DFT results

Substitutional B on the Ge site in Bi$_{2}$Ge$_{3}$O$_{9}$ (P6$_{3}$/m) (1 in every 6 substituted) was studied in DFT-PBEsol, where its energy of substitution equals 0.1 eV.
Within DFT-r2SCAN, substitutional Se on the S site in chalcopyrite CuBS$_{2}$ (1 in every 16 substituted) is found to have an energy of substitution of 0.7 eV.